{"compound": "BaSnHf2O6", "space_group": "P4/mmm", "method": "r2SCAN", "crystal density [g cm⁻³]": 8.324, "⟨dNN⟩ [Å]": 2.232, "unit-cell parameter a [Å]": 4.136, "unit-cell parameter c [Å]": 8.267, "⟨d⟩ from the Sn site to its 12 NNs [Å]": 2.914}
{"compound": "HfC", "space_group": "P63mc", "method": "PBEsol", "crystal density [g cm⁻³]": 10.21, "⟨dNN⟩ [Å]": 2.153, "unit-cell parameter a [Å]": 3.572, "unit-cell parameter c [Å]": 22.42, "⟨d⟩ from the Hf site to its 4 NNs [Å]": 2.161, "experimental value": "HfC (Fm-3m): density 12.7 g/cm³ (ceramic, 298 K)"}
{"compound": "YHf2Ta", "space_group": "Pmm2", "method": "PBE", "crystal density [g cm⁻³]": 11.28, "⟨dNN⟩ [Å]": 3.065, "unit-cell parameter a [Å]": 3.165, "b-axis lattice constant [Å]": 5.060, "unit-cell parameter c [Å]": 5.765, "⟨d⟩ from the Ta site to its 12 NNs [Å]": 3.173}
{"compound": "Ni2RhCo", "space_group": "Fm-3m", "method": "PBEsol", "crystal density [g cm⁻³]": 10.10, "⟨dNN⟩ [Å]": 2.462, "unit-cell parameter a [Å]": 5.685, "⟨d⟩ from the Ni site to its 8 NNs [Å]": 2.462}
{"compound": "ordered MgSnS1.5Se0.5", "space_group": "Cm", "method": "PBEsol", "crystal density [g cm⁻³]": 4.452, "⟨dNN⟩ [Å]": 2.665, "unit-cell parameter a [Å]": 13.34, "b-axis lattice constant [Å]": 3.900, "unit-cell parameter c [Å]": 6.692, "angle β between the conventional lattice vectors a and c [degrees]": 98.86}
{"compound": "SrZrO2Br2", "space_group": "P4mm", "method": "PBE+D3(BJ)", "crystal density [g cm⁻³]": 5.079, "⟨dNN⟩ [Å]": 2.493, "unit-cell parameter a [Å]": 3.768, "unit-cell parameter c [Å]": 8.534, "⟨d⟩ from the Sr site to its 4 NNs [Å]": 2.488}
{"compound": "CdSnPBi", "space_group": "R3m", "method": "PBEsol", "crystal density [g cm⁻³]": 6.379, "⟨dNN⟩ [Å]": 2.615, "unit-cell parameter a [Å]": 4.407, "unit-cell parameter c [Å]": 21.88, "⟨d⟩ from the Bi site to its 4 NNs [Å]": 2.949}
{"compound": "LiScS2", "space_group": "P3m1", "method": "PBE", "crystal density [g cm⁻³]": 2.125, "⟨dNN⟩ [Å]": 2.418, "unit-cell parameter a [Å]": 3.985, "unit-cell parameter c [Å]": 19.77, "mean radius of the first coordination shell around the scandium site [Å]": 2.515}
{"compound": "Sr2GaTaO6", "space_group": "P4/mcc", "method": "PBEsol", "crystal density [g cm⁻³]": 7.069, "⟨dNN⟩ [Å]": 2.098, "unit-cell parameter a [Å]": 5.542, "unit-cell parameter c [Å]": 7.985}
{"compound": "ZrGe3O8", "space_group": "Pm", "method": "PBEsol", "crystal density [g cm⁻³]": 4.492, "⟨dNN⟩ [Å]": 1.813, "unit-cell parameter a [Å]": 5.068, "b-axis lattice constant [Å]": 3.779, "unit-cell parameter c [Å]": 8.438, "angle β between the conventional lattice vectors a and c [degrees]": 90.91}
{"compound": "NbReS2Se2", "space_group": "P3m1", "method": "r2SCAN+rVV10", "crystal density [g cm⁻³]": 6.945, "⟨dNN⟩ [Å]": 2.471, "unit-cell parameter a [Å]": 3.359, "unit-cell parameter c [Å]": 12.26, "⟨d⟩ from the Nb site to its 6 NNs [Å]": 2.526}
{"compound": "TaC", "space_group": "P-62m", "method": "PBEsol", "crystal density [g cm⁻³]": 13.48, "⟨dNN⟩ [Å]": 2.155, "unit-cell parameter a [Å]": 5.243, "unit-cell parameter c [Å]": 2.996, "⟨d⟩ from the C site to its 5 NNs [Å]": 2.175, "experimental value": "TaC (fcc, Fm-3m): density 14.48 g/cm³"}